DFT results

formula, symmetry, functional, remark, result
Cd2Ge2P3Sb, "C2, no. 5", PET-OMat-S (machine-learned potential), without LO-TO splitting, maximum zone-center phonon frequency (no LO-TO splitting) 345 cm^-1
In3AlP3As, "Amm2, no. 38", GGA-PBEsol, -, formation energy from the elements -0.28 eV/atom
Cu2Al2Se3Te, "C2, no. 5", r2SCANh+SOC, -, calculated band gap E_g 1.99 eV
Hg3ZnSeSTe2, Amm2, PET-MAD-S 1.6+D3(BJ) (machine-learned potential), -, G_H 15.96 GPa; Hill Young's modulus E_H 43.24 GPa; maximum zone-centre vibrational frequency of the computational cell 247.1 cm^-1; ΔE_mix vs. Amm2 Hg3ZnSe2Te2 and Amm2 Hg3ZnS2Te2 -3.889 meV/atom; Hill-averaged Poisson ratio 0.354; longitudinal sound speed in the polycrystalline material 3.103 km/s